DFT results

| Crystal | System | Method | Remark | Result |
|---|---|---|---|---|
| GaN(10-10) with each topmost Ga capped by one OH and each topmost N by one H | etch step *Ga + *OH + HCl(g) → *Ga-Cl + H2O(g) (HCl turning OH into H2O), simulation cell of 0.99 nm² | rev-vdW-DF2//r²SCAN+rVV10 | not checked against measurements | ΔE (separated reactants → separated products) -0.54 eV; reaction energy from separated reactants to adsorbed products -1.07 eV; energy required to desorb the volatile reaction product 0.54 eV |
| MoF6* + AlH2* → MoF5* + AlH2F* on Mo(110) | - | harmonic transition-state theory on rev-vdW-DF2 | this method missed its lab check on barriers; an adsorbed state has a lower form, perhaps behind a barrier; a lower path, on which other bonds change too, may exist; only an estimate, as no saddle converged | log₁₀(k_1/s⁻¹), forward step, per site with θ = 1 for each adsorbed reactant, T = 200 °C 9.7; log₁₀(k_1/s⁻¹), forward step, per site with θ = 1 for each adsorbed reactant, T = 300 °C 10.1; log₁₀(k_1/s⁻¹), forward step, per site with θ = 1 for each adsorbed reactant, T = 400 °C 10.3 |